DFT results

r2SCAN run on BaGeSi in Pmmm finished: reflectivity (450 nm) = 41 %, reflectivity (550 nm) = 36 %, reflectivity (633 nm) = 34 %, reflectivity (650 nm) = 34 %
r2SCAN run on La2Pd4AgGa3 in P-4m2 finished: reflectivity (450 nm) = 47 %, reflectivity (550 nm) = 51 %, reflectivity (633 nm) = 58 %, reflectivity (650 nm) = 60 %
r2SCAN run on Sc4Ru2Sn5 in P2/m finished: reflectivity (450 nm) = 54 %, reflectivity (550 nm) = 55 %, reflectivity (633 nm) = 58 %, reflectivity (650 nm) = 58 %
r2SCAN run on FeNiP in I-4m2 finished: reflectivity (450 nm) = 50 %, reflectivity (550 nm) = 56 %, reflectivity (633 nm) = 56 %, reflectivity (650 nm) = 57 %
r2SCAN run on Sc6BiAs2Te3 in C2/m finished: reflectivity (450 nm) = 34 %, reflectivity (550 nm) = 34 %, reflectivity (633 nm) = 33 %, reflectivity (650 nm) = 34 %
r2SCAN run on Pd4Ti2ZrP4 in Pm, No. 6 finished: reflectivity (450 nm) = 49 %, reflectivity (550 nm) = 50 %, reflectivity (633 nm) = 52 %, reflectivity (650 nm) = 53 %
r2SCAN run on Au2Mg2La3Si4 in Immm, No. 71 finished: reflectivity (450 nm) = 49 %, reflectivity (550 nm) = 51 %, reflectivity (633 nm) = 50 %, reflectivity (650 nm) = 50 %
r2SCAN run on HfCoIr in Imma finished: reflectivity (450 nm) = 60 %, reflectivity (550 nm) = 60 %, reflectivity (633 nm) = 61 %, reflectivity (650 nm) = 61 %
r2SCAN run on Pd12Ti3Sc in P4/mmm, No. 123 finished: reflectivity (450 nm) = 59 %, reflectivity (550 nm) = 65 %, reflectivity (633 nm) = 67 %, reflectivity (650 nm) = 67 %
r2SCAN run on Pd2Pt2Cu in Immm finished: reflectivity (450 nm) = 65 %, reflectivity (550 nm) = 70 %, reflectivity (633 nm) = 74 %, reflectivity (650 nm) = 74 %
r2SCAN run on Rh3NbHf4 in Pmmm, No. 47 finished: reflectivity (450 nm) = 50 %, reflectivity (550 nm) = 56 %, reflectivity (633 nm) = 60 %, reflectivity (650 nm) = 61 %
r2SCAN run on VAsP in C2/m finished: reflectivity (450 nm) = 51 %, reflectivity (550 nm) = 51 %, reflectivity (633 nm) = 48 %, reflectivity (650 nm) = 48 %
r2SCAN run on AuTi4C2Sb in P-6m2, No. 187 finished: reflectivity (450 nm) = 43 %, reflectivity (550 nm) = 50 %, reflectivity (633 nm) = 59 %, reflectivity (650 nm) = 59 %
r2SCAN run on InZn2Au4Mg in R-3m, No. 166 finished: reflectivity (450 nm) = 82 %, reflectivity (550 nm) = 81 %, reflectivity (633 nm) = 77 %, reflectivity (650 nm) = 77 %
r2SCAN run on Al4GaPt in I41/amd, No. 141 finished: reflectivity (450 nm) = 58 %, reflectivity (550 nm) = 48 %, reflectivity (633 nm) = 43 %, reflectivity (650 nm) = 41 %
r2SCAN+rVV10 run on Sn2SrAs2 in R-3m, No. 166 finished: reflectivity (450 nm) = 54 %, reflectivity (550 nm) = 45 %, reflectivity (633 nm) = 45 %, reflectivity (650 nm) = 45 %
r2SCAN run on Ag2PtMg4 in R-3m, No. 166 finished: reflectivity (450 nm) = 68 %, reflectivity (550 nm) = 72 %, reflectivity (633 nm) = 72 %, reflectivity (650 nm) = 72 %
r2SCAN run on YNi2 in Fd-3m finished: reflectivity (450 nm) = 52 %, reflectivity (550 nm) = 64 %, reflectivity (633 nm) = 64 %, reflectivity (650 nm) = 63 %
r2SCAN run on RhFe4Zr5 in P4/mmm, No. 123 finished: reflectivity (450 nm) = 49 %, reflectivity (550 nm) = 50 %, reflectivity (633 nm) = 51 %, reflectivity (650 nm) = 52 %
r2SCAN run on GaAgLa2 in Fm-3m, No. 225 finished: reflectivity (450 nm) = 56 %, reflectivity (550 nm) = 58 %, reflectivity (633 nm) = 54 %, reflectivity (650 nm) = 54 %
r2SCAN run on Pd2AsO6 in P42/mnm finished: reflectivity (450 nm) = 30 %, reflectivity (550 nm) = 28 %, reflectivity (633 nm) = 24 %, reflectivity (650 nm) = 27 %
r2SCAN run on Au2HfMg in Fm-3m, No. 225 finished: reflectivity (450 nm) = 31 %, reflectivity (550 nm) = 41 %, reflectivity (633 nm) = 56 %, reflectivity (650 nm) = 59 %
r2SCAN run on Rh4Pd3BaO12 in Im-3, No. 204 finished: reflectivity (450 nm) = 39 %, reflectivity (550 nm) = 33 %, reflectivity (633 nm) = 31 %, reflectivity (650 nm) = 31 %
r2SCAN run on Cr2W3V in P4/mmm, No. 123 finished: reflectivity (450 nm) = 57 %, reflectivity (550 nm) = 57 %, reflectivity (633 nm) = 56 %, reflectivity (650 nm) = 56 %